First-principles data

r²SCAN+rVV10 gives ThSb$_2$ [P4/nmm] a principal component of the electric field gradient at the thorium site of 8.19 ×10²¹ V/m², an EFG asymmetry (Th) of 0.00, an abs(C$_Q$) for Th of 616 MHz and a Th NQR frequency ν$_{NQR}$ (highest line) of 185 MHz.